Computed values

GGA-PBEsol gives BiGeSbTe4 in I-4m2 a V/N of 31.7 Å^3/atom.
r2SCAN+rVV10 predicts that WMoSe4 in P-6m2 has a heat of formation of -0.69 eV/atom.
PET-OMat-S (machine-learned potential) gives MoO9Te2 in Cmmm (remark: without LO-TO splitting) a highest phonon wavenumber at q = 0 (without LO–TO splitting) of 850 1/cm.
GFN1-xTB (tight binding) predicts that AsIn2P in P-4m2 has a V/N of 27.3 Å^3/atom.
GFN1-xTB (tight binding) gives MoS2Se6W3 in P3m1 (+1.6% biaxial strain parallel to (0001)) a strain energy of 5.680 meV atom⁻¹ and a mean in-plane stress (negative in compression) of 2.976 GPa.
PET-OMat-S (machine-learned potential) predicts that Mo2NiPt4Si5 in Pm has a lowest ω_opt(Γ) (< 0 if imaginary) of 48.77 1/cm.
PBEsol0 predicts that AlN3Sc2 in I-4m2 has a calculated E_gap of 3.97 eV.
GGA-PBE predicts that In3GaP4 in P-43m has a heat of formation of -0.26 eV/atom.
HSE06@PBE predicts that CdS3SeZn3 in R3m (under biaxial strain of +3% in the (0001) plane, other dimensions fixed) has a calculated minimum direct band gap of 2.221 eV.
GGA-PBEsol predicts that In4N5Y in C2/m has a V/N of 12.9 Å^3/atom.
GGA-PBE gives AsGaInN in P3m1 a V/N of 19.7 Å^3/atom.
LDA predicts that Ag2Mg in Immm (-2.25% strain applied along the [001] axis) has a DOS near EF (about ±0.2 eV) of 0.288 states/eV per atom, an average Fermi velocity of 12.46 10⁵ m/s, a strain energy of 2.097 meV atom⁻¹ and a σ (uniaxial, tension positive) of -2.112 GPa.
LDA gives GaIn2S2Se2 in P3m1 a V/N of 24.6 Å^3/atom.
LAK gives C2Hf3N3Zr2 in Cm (-1.5% biaxial strain parallel to (100)) a DOS near EF (about ±0.2 eV) of 0.217 states/eV per atom.
GGA-PBE predicts that AsClGaLi in I212121 (+2% biaxial strain parallel to (010)) has a V/N of 24.1 Å^3/atom.
GGA-PBEsol predicts that AlB2In3Sb6 in C222 has a DOS near EF (about ±0.4 eV) of 0.097 states/eV per atom.
GGA-PBE gives MgCdZn2O4 in P3m1 a lattice parameter a of 3.352 Å, a cell parameter along the c axis of 10.99 Å, a crystal density of 5.147 g cm⁻³, a mean nearest-neighbour (NN) spacing of 2.014 Å, a d_min(O–first shell) of 1.978 Å and a largest O–ligand distance in the first coordination shell of 2.241 Å.
vdW-DF gives Ir3O8Ti in C2/m a DOS near EF (about ±0.4 eV) of 0.442 states/eV per atom.
GGA-PBEsol gives B4MnTa in R3m (under biaxial strain of +2% in the (0001) plane, other dimensions fixed) a magnetization M of 0.23 Bohr magnetons per atom.
PBE+SOC predicts that Ge2Ta in I4/mmm (using the MoGe2 cell parameters) has a calculated E_gap of 0.00 eV. In experiments on unstrained Ge2Ta (phase not stated), the band gap is 0 eV (metallic, no gap).
GGA-PBE predicts that AsGaNSc in P3m1 (remark: without LO-TO splitting) has a highest phonon wavenumber at q = 0 (without LO–TO splitting) of 518 1/cm.
PET-MAD-S 1.6 (machine-learned potential) predicts that AlAs2Ga2Sb in Imm2 has a heat of formation of -0.38 eV/atom.
SevenNet-l3i5 (machine-learned potential) gives B2 CoFe in Pm-3m (-1% biaxial strain in the (001) plane) a strain energy of 0.082 meV atom⁻¹ and a mean in-plane stress (negative in compression) of -0.071 GPa.
GGA-PBEsol predicts that Ge3Si3N8 in P-6 (remark: doubtful) has a mh* (harmonic average over directions) of 4.517 m_e.
GGA-PBE gives HfS4Ti in P21/m a heat of formation of -1.41 eV/atom.
BKS (force field) predicts that alpha-quartz O2Si in P3221 (-2% biaxial strain parallel to (0001)) has a lowest ω_opt(Γ) (< 0 if imaginary) of 179.5 1/cm.
GLLB-SC predicts that GaInSe2 in P-6m2 (-0.8% biaxial strain parallel to (0001)) has a mh* (harmonic average over directions) of 0.336 m_e.
WC gives FH2La in P6/mmm an elastic tensor component C33 of 243.9 GPa and an elastic tensor component C44 of 0.75 GPa.
GGA-PBEsol gives AgMgZn2 in Fm-3m a DOS near EF (about ±0.2 eV) of 0.238 states/eV per atom and an average Fermi velocity of 12.65 10⁵ m/s.
B3PW91 gives Ge3Si in P-6m2 (+2% strain applied along the [1-100] axis) a calculated minimum direct band gap of 1.125 eV.
PET-MAD-S 1.6 (machine-learned potential) predicts that AsGa3Sb2 in Imm2 has a θD from the mean sound velocity of 273.4 K.
HSE06@PBE gives niningerite (MgS) (+0.75% biaxial strain parallel to (111)) a calculated E_gap of 3.80 eV.